decomposition of adsorbed SiBr2I to adsorbed SiBrI and adsorbed Br on the silicon-terminated (10-11) face of hexagonal MoSi2; RPBE//rev-vdW-DF2 (remark: the surface itself rearranges); activation energy from the adsorbed reactant: 0.30 eV
reaction Ir(acac)2* → Ir(acac)* + acac* on Si-terminated IrSi(011) (axes b < a < c), acac: acetylacetonate; optB88-vdW//rev-vdW-DF2 (remark: the same calculation in rev-vdW-DF2 missed its lab check); activation energy from the adsorbed reactant: 0.46 eV
ligand dissociation AlH2(N(CH3)3)* → AlH2* + N(CH3)3* on the Al/Rh-terminated (110) facet of RhAl; optB88-vdW//rev-vdW-DF2 (remark: the same calculation in rev-vdW-DF2 missed its lab check); activation energy from the adsorbed reactant: 0.79 eV
reaction Al(CH3CH(CH2)CH3)2(N(CH3)2)* → Al(CH3CH(CH2)CH3)2* + N(CH3)2* on Al/Sc-terminated Al3Sc(111); r2SCAN+rVV10//rev-vdW-DF2 (remark: the same calculation in rev-vdW-DF2 missed its lab check); activation energy from the adsorbed reactant: 0.62 eV; transition-state energy relative to the gas-phase reactant: -1.44 eV
reaction Ti(CH3)* → Ti* + CH3* on Al-terminated γ-TiAl(110); rev-vdW-DF2 (remark: this method missed its lab check); activation energy from the adsorbed reactant: 1.01 eV
decomposition step of surface-bound cyclic C(CH2CH3)(O)CCCHCH to cyclic C(CH2CH3)(O)CCCCH plus adsorbed H on Ru(10-15); r2SCAN+rVV10//rev-vdW-DF2 (remark: the same calculation in rev-vdW-DF2 missed its lab check); activation energy from the adsorbed reactant: 0.77 eV
reaction Si2Cl6* → 2 SiCl3* on Si-terminated C54-TiSi2(111); r2SCAN+rVV10//rev-vdW-DF2 (remark: the same calculation in rev-vdW-DF2 missed its lab check; only an estimate, as no saddle converged); activation energy from the adsorbed reactant: 1.19 eV; transition-state energy relative to the gas-phase reactant: 0.70 eV
elementary step CCHCHCCHCHC* + * → CCHCHCCHCC* + H* on Rh(211); RPBE//rev-vdW-DF2; activation energy from the adsorbed reactant: 1.35 eV
the reaction Ir(CH2CHCHCH2)(Cp)* → Ir(CH2CHCCH2)(Cp)* + H* on Ir(211); optB88-vdW//rev-vdW-DF2 (remark: the same calculation in rev-vdW-DF2 missed its lab check; the barrier may be far too high, as the path may not begin at the reactant's lowest pose); activation energy from the adsorbed reactant: 0.52 eV; transition-state energy relative to the gas-phase reactant: -3.77 eV
C2 dissociation (C2* → 2 C*) on the mixed Al/Ni termination of NiAl(110); r2SCAN+rVV10//rev-vdW-DF2 (remark: the same calculation in rev-vdW-DF2 missed its lab check; a much lower path may exist); activation energy from the adsorbed reactant: 2.02 eV
elementary step CH3NCH* + * → CH3NC* + H* on Mo(321); optB88-vdW//rev-vdW-DF2 (remark: the same calculation in rev-vdW-DF2 missed its lab check); activation energy from the adsorbed reactant: 0.56 eV
the reaction CCCHCHO* → CHCHCC* + O* on Cu(111); optB88-vdW//rev-vdW-DF2 (remark: the same calculation in rev-vdW-DF2 missed its lab check); activation energy from the adsorbed reactant: 1.78 eV
Hf(NH2)I2* → HfI2* + NH2* on Hf/N-terminated HfN(100); optB88-vdW//rev-vdW-DF2 (remark: the same calculation in rev-vdW-DF2 missed its lab check); activation energy from the adsorbed reactant: 1.06 eV
reaction TiCpCl* → Ti(Cp)* + Cl* on N/Ti-terminated TiN(100); r2SCAN+rVV10//rev-vdW-DF2 (remark: the same calculation in rev-vdW-DF2 missed its lab check); activation energy from the adsorbed reactant: 1.41 eV
the reaction CH2C(CH2)NH2* → CH2C(CH2)NH* + H* on Si-terminated CoSi2(111); optB88-vdW//rev-vdW-DF2 (remark: the same calculation in rev-vdW-DF2 missed its lab check); activation energy from the adsorbed reactant: 0.95 eV
reaction AlH(N(CH3)3)* → AlH* + N(CH3)3* on Al-terminated θ-CuAl2(001); RPBE//rev-vdW-DF2; activation energy from the adsorbed reactant: 0.54 eV
the reaction W(OH)Cl4* → WCl4* + OH* on W(110); optB88-vdW//rev-vdW-DF2 (remark: the same calculation in rev-vdW-DF2 missed its lab check); activation energy from the adsorbed reactant: 0.15 eV
the reaction Ta(CO)2* → Ta(CO)* + CO* on Si-terminated TaSi2(10-12); RPBE//rev-vdW-DF2 (remark: the barrier may be too low, as DFT didn't follow the whole path); activation energy from the adsorbed reactant: 0.62 eV
elementary step CHNH* + * → CNH* + H* on Co(0001); optB88-vdW//rev-vdW-DF2 (remark: the same calculation in rev-vdW-DF2 missed its lab check); activation energy from the adsorbed reactant: 0.80 eV
surface reaction PH3* → PH2* + H* on the Ni-terminated δ-Ni2Si(100) surface (axes b < a < c); RPBE//rev-vdW-DF2; activation energy from the adsorbed reactant: 0.25 eV; transition-state energy relative to the gas-phase reactant: -0.83 eV
the reaction PH3* → PH2* + H* on Co/Si-terminated CoSi(100); r2SCAN+rVV10//rev-vdW-DF2 (remark: the same calculation in rev-vdW-DF2 missed its lab check; the saddle is mainly another motion than the bond's breaking; the slab's lower magnetic state isn't used); activation energy from the adsorbed reactant: 0.91 eV; transition-state energy relative to the gas-phase reactant: -0.94 eV
*MoOCl2 → *MoCl2 + *O on Mo5Si3(110) (Si-terminated); rev-vdW-DF2 (remark: this method missed its lab check); activation energy from the adsorbed reactant: 0.82 eV
reaction Hacac* → acac* + H* on Ni/Si-terminated NiSi(111), Hacac: acetylacetone (enol), acac: acetylacetonate; r2SCAN+rVV10//rev-vdW-DF2 (remark: the same calculation in rev-vdW-DF2 missed its lab check); activation energy from the adsorbed reactant: 0.44 eV; transition-state energy relative to the gas-phase reactant: -1.71 eV
*SiH2F2 → *SiH2F + *F on t-WSi2(112) (tetragonal phase, Si-terminated); rev-vdW-DF2 (remark: this method missed its lab check); activation energy from the adsorbed reactant: 0.54 eV; transition-state energy relative to the gas-phase reactant: 0.29 eV
the reaction C2H4* → CH2CH* + H* on Pt(111); RPBE//rev-vdW-DF2; activation energy from the adsorbed reactant: 0.86 eV; transition-state energy relative to the gas-phase reactant: 0.15 eV
decomposition of surface-bound SiCl2CH3 to surface-bound CH3 and SiCl2 on silicon-terminated NbSi2(10-12); r2SCAN+rVV10//rev-vdW-DF2 (remark: the same calculation in rev-vdW-DF2 missed its lab check); activation energy from the adsorbed reactant: 1.03 eV
*AlH2(CH3O) → *AlH(CH3O) + *H on Al3Ta(110) (Al-terminated); optB88-vdW//rev-vdW-DF2 (remark: the same calculation in rev-vdW-DF2 missed its lab check; the top lies below the separated reactants or products); activation energy from the adsorbed reactant: 0.50 eV; transition-state energy relative to the gas-phase reactant: -1.96 eV
elementary step *SiI2OCH(CH2N(CH3)2)(CH3) → *SiIOCH(CH2N(CH3)2)(CH3) + *I over NiSi2(111) (Si-terminated); r2SCAN+rVV10//rev-vdW-DF2 (remark: the same calculation in rev-vdW-DF2 missed its lab check); activation energy from the adsorbed reactant: 0.73 eV